DFT results

When an interstitial H atom next to a substitutional Al impurity at the Si site in Si2N2O (space group Cmc21, orthorhombic) (in its lowest form at each charge) is calculated with HSEsol (remark: not checked against measurements), the minimum principal component of the elastic dipole tensor for q = 0 (positive = expansive) is 1.1 eV, the P_2 (q = 0), elastic dipole tensor eigenvalue with P_1 ≤ P_2 ≤ P_3 (positive for expansion) is 4.0 eV and the elastic dipole tensor, max. principal value (q = 0, > 0 for expansion) is 5.8 eV. We ran HSE06 hybrid DFT on an interstitial Mn atom in alpha-Al2O3 (in the lowest form on its migration path) (remark: a rival form or path lies close; the supercell may bias an open shell's anisotropy; not checked against measurements) and found that its lowest eigenvalue of the elastic dipole tensor in charge state +1, with the Fermi level at the VBM (positive for lattice expansion) is 10.1 eV, its intermediate principal value of the force dipole tensor (elastic dipole, positive for dilation of the crystal) in the +1 charge state, E_F at the valence band top is 10.1 eV and its most positive principal value of the elastic dipole tensor for charge state +1, Fermi level pinned at the VBM (positive for an expansive defect) is 24.0 eV. We ran DD-r2SCAN on a substitutional Ge impurity at the Ga site next to a substitutional Fe impurity at the Ga site in β-Ga2O3 (space group C2/m, monoclinic) (in its lowest form at each charge) (remark: the supercell may bias an open shell's anisotropy; not checked against measurements) and found that its lowest eigenvalue of the elastic dipole tensor in charge state +1, with the Fermi level at the VBM (positive for lattice expansion) is 0.6 eV, its intermediate principal value of the force dipole tensor (elastic dipole, positive for dilation of the crystal) in the +1 charge state, E_F at the valence band top is 0.9 eV and its most positive principal value of the elastic dipole tensor for charge state +1, Fermi level pinned at the VBM (positive for an expansive defect) is 2.2 eV. We ran DD-r2SCAN on a substitutional vanadium impurity at the Si site next to a substitutional Sc impurity at the Si site in 4H-SiC (space group P63mc, hexagonal) (in its lowest form at each charge) (remark: not checked against measurements) and found that its minimum principal component of the elastic dipole tensor for q = 0 (positive = expansive) is 10.5 eV, its P_2 (q = 0), elastic dipole tensor eigenvalue with P_1 ≤ P_2 ≤ P_3 (positive for expansion) is 19.2 eV and its elastic dipole tensor, max. principal value (q = 0, > 0 for expansion) is 20.9 eV. When a single vacancy next to Ga on a lattice site in Si (in its lowest form at each charge) is calculated with HSE06 hybrid DFT, the minimum principal component of the elastic dipole tensor for q = 0 (positive = expansive) is -12.5 eV, the P_2 (q = 0), elastic dipole tensor eigenvalue with P_1 ≤ P_2 ≤ P_3 (positive for expansion) is -4.6 eV and the elastic dipole tensor, max. principal value (q = 0, > 0 for expansion) is 2.1 eV. We ran r2SCAN meta-GGA on a substitutional Y impurity at the Hf site next to a substitutional Sn impurity at the Hf site in monoclinic HfO2 (space group P21/c, monoclinic) (in its lowest form at each charge) (remark: not checked against measurements) and found that its lowest eigenvalue of the elastic dipole tensor in charge state -1, with the Fermi level at the VBM (positive for lattice expansion) is 6.2 eV, its intermediate principal value of the force dipole tensor (elastic dipole, positive for dilation of the crystal) in the -1 charge state, E_F at the valence band top is 8.8 eV and its most positive principal value of the elastic dipole tensor for charge state -1, Fermi level pinned at the VBM (positive for an expansive defect) is 17.1 eV. We ran HSE06 hybrid DFT on Ni on Al's site in zinc-blende AlAs (space group F-43m) (in its lowest form at each charge) (remark: not checked against measurements) and found that its lowest eigenvalue of the elastic dipole tensor in charge state -1, with the Fermi level at the VBM (positive for lattice expansion) is -2.1 eV, its intermediate principal value of the force dipole tensor (elastic dipole, positive for dilation of the crystal) in the -1 charge state, E_F at the valence band top is -2.1 eV and its most positive principal value of the elastic dipole tensor for charge state -1, Fermi level pinned at the VBM (positive for an expansive defect) is 1.5 eV. We ran HSE06 hybrid DFT on Os on Ga's site in zinc-blende GaAs (space group F-43m) (in its lowest form at each charge) and found that its minimum principal component of the elastic dipole tensor for q = 0 (positive = expansive) is -3.3 eV, its P_2 (q = 0), elastic dipole tensor eigenvalue with P_1 ≤ P_2 ≤ P_3 (positive for expansion) is -3.1 eV and its elastic dipole tensor, max. principal value (q = 0, > 0 for expansion) is 2.5 eV. When P on Si's site next to a vacancy of Hf in HfSiO4 (space group I41/amd) (in its lowest form at each charge) is calculated with r2SCAN meta-GGA (remark: not checked against measurements), the lowest eigenvalue of the elastic dipole tensor in charge state -1, with the Fermi level at the VBM (positive for lattice expansion) is -1.9 eV, the intermediate principal value of the force dipole tensor (elastic dipole, positive for dilation of the crystal) in the -1 charge state, E_F at the valence band top is 5.9 eV and the most positive principal value of the elastic dipole tensor for charge state -1, Fermi level pinned at the VBM (positive for an expansive defect) is 10.8 eV. We ran r2SCAN meta-GGA on a substitutional La impurity at the Zr site next to a substitutional C impurity at the O site in HfZrO4 (space group Pc, monoclinic) (an ordered alloy, in its lowest form at each charge) (remark: not checked against measurements) and found that its lowest eigenvalue of the elastic dipole tensor in charge state +1, with the Fermi level at the VBM (positive for lattice expansion) is 10.5 eV, its intermediate principal value of the force dipole tensor (elastic dipole, positive for dilation of the crystal) in the +1 charge state, E_F at the valence band top is 17.4 eV and its most positive principal value of the elastic dipole tensor for charge state +1, Fermi level pinned at the VBM (positive for an expansive defect) is 34.7 eV. When an interstitial Fe atom in rutile GeO2 (space group P42/mnm, tetragonal) (in the lowest form on its migration path) is calculated with r2SCAN meta-GGA (remark: the supercell may bias an open shell's anisotropy; not checked against measurements), the lowest eigenvalue of the elastic dipole tensor in charge state +2, with the Fermi level at the VBM (positive for lattice expansion) is 9.6 eV, the intermediate principal value of the force dipole tensor (elastic dipole, positive for dilation of the crystal) in the +2 charge state, E_F at the valence band top is 14.1 eV and the most positive principal value of the elastic dipole tensor for charge state +2, Fermi level pinned at the VBM (positive for an expansive defect) is 32.4 eV. We ran DD-r2SCAN on Si on a lattice site next to Al on a lattice site in cubic diamond (C) (in its lowest form at each charge) and found that its lowest eigenvalue of the elastic dipole tensor in charge state +1, with the Fermi level at the VBM (positive for lattice expansion) is 14.3 eV, its intermediate principal value of the force dipole tensor (elastic dipole, positive for dilation of the crystal) in the +1 charge state, E_F at the valence band top is 59.6 eV and its most positive principal value of the elastic dipole tensor for charge state +1, Fermi level pinned at the VBM (positive for an expansive defect) is 59.6 eV. We ran HSE06 hybrid DFT on N on O's site next to interstitial H in cubic Sc2O3 (space group Ia-3) (in its lowest form at each charge) (remark: the pair may not be bound; the supercell may bias an open shell's anisotropy; not checked against measurements) and found that its lowest eigenvalue of the elastic dipole tensor in charge state +3, with the Fermi level at the VBM (positive for lattice expansion) is 5.7 eV, its intermediate principal value of the force dipole tensor (elastic dipole, positive for dilation of the crystal) in the +3 charge state, E_F at the valence band top is 11.2 eV and its most positive principal value of the elastic dipole tensor for charge state +3, Fermi level pinned at the VBM (positive for an expansive defect) is 17.2 eV. When an interstitial H atom next to a substitutional B impurity at the Be site in α-BeO (in its lowest form at each charge) is calculated with r2SCAN meta-GGA (remark: not checked against measurements), the lowest eigenvalue of the elastic dipole tensor in charge state -2, with the Fermi level at the VBM (positive for lattice expansion) is 6.8 eV, the intermediate principal value of the force dipole tensor (elastic dipole, positive for dilation of the crystal) in the -2 charge state, E_F at the valence band top is 26.1 eV and the most positive principal value of the elastic dipole tensor for charge state -2, Fermi level pinned at the VBM (positive for an expansive defect) is 34.2 eV. When As on B's site next to a vacancy of B in cubic BAs (space group F-43m) (in its lowest form at each charge) is calculated with r2SCAN meta-GGA (remark: not checked against measurements), the lowest eigenvalue of the elastic dipole tensor in charge state -1, with the Fermi level at the VBM (positive for lattice expansion) is 6.5 eV, the intermediate principal value of the force dipole tensor (elastic dipole, positive for dilation of the crystal) in the -1 charge state, E_F at the valence band top is 12.6 eV and the most positive principal value of the elastic dipole tensor for charge state -1, Fermi level pinned at the VBM (positive for an expansive defect) is 14.9 eV. We ran HSE06 hybrid DFT on an interstitial S atom in rhombohedral perovskite LaAlO3 (in the lowest form on its migration path) (remark: rough, as the host's stress is far from linear; a rival form or path lies close; not checked against measurements) and found that its lowest eigenvalue of the elastic dipole tensor in charge state +2, with the Fermi level at the VBM (positive for lattice expansion) is 20.2 eV, its intermediate principal value of the force dipole tensor (elastic dipole, positive for dilation of the crystal) in the +2 charge state, E_F at the valence band top is 23.0 eV and its most positive principal value of the elastic dipole tensor for charge state +2, Fermi level pinned at the VBM (positive for an expansive defect) is 39.2 eV.